Task: estimate the hybrid DFT (HSE06) result for the gold–gallium complex (AuSi–GaSi) in elemental silicon (Q = -1, S = 1/2, point group ~Cs).
Answer: summed spin population Σρ(Au) 0.18 electrons, summed spin population Σρ(Ga) 0.01 electrons and summed spin population Σρ(Si) 0.81 electrons